Compound	System	Theory	Remark	Binding energy of the Pd 3d5/2 photoemission line (zero at the Fermi level, calibrated using one measured line) [eV]	Binding energy offset of the palladium 3d5/2 photoemission peak from the substrate's own peak [eV]
uncovered (111) face of palladium	surface Pd atom (bonded to 9 Pd, and to Si of the adsorbate; level with the adsorbate-free surface's top heavy atom; one of 5 alike) beside reacted Si2Cl6 (split into Cl3Si (on Pd), 2 × Cl (on Pd) and ClSi (on Pd)), at a coverage of 0.95/nm²	RPBE ΔSCF on r2SCAN+rVV10 geometries	its lab check passed, but had no case like this; other products may be lower	335.37	0.28